Simulation summary

LaAg$_{3}$ (space group No. 194); DFT (r2SCAN); V$_{zz}$(La): -2.99 ×10²¹ V/m²; EFG asymmetry parameter η at the La site: 0.00; modulus of the lanthanum nuclear quadrupole coupling e²Qq/h: 14.9 MHz; highest La NQR frequency: 3.19 MHz; V$_{zz}$(Ag): -5.05 ×10²¹ V/m²; EFG asymmetry parameter η at the Ag site: 0.18